Within PBEsol+DMFT, a vanadium substitutional on Zr (next to 6 S) in Zr3S4Se2 (P-3m1, trigonal) (16.7% V) is found to have a largest paramagnetic-state d-shell local moment at long times of 1.459 Bohr magnetons and a maximum equal-time d-shell moment of 2.153 Bohr magnetons.
Within PBEsol, Na2Li2ZrS4 (C2/m, monoclinic) is found to have an average volume per atom of 21 Å3/atom.
Within r2SCAN, a (010)-oriented surface of Co7Ga3 (C2/m, monoclinic) (4.0 Å film) is found to have an E_surf of 1.8 J/m2.
A N substitutional on O (N_O) (5-fold site) in Sr2ZnTeO6 (C2/m, monoclinic) (1 in 24) was studied in r²SCAN+D3(BJ)-ATM, where its net spin magnetic moment per cell equals 1 Bohr magnetons and its largest on-site spin moment equals 0.681 Bohr magnetons.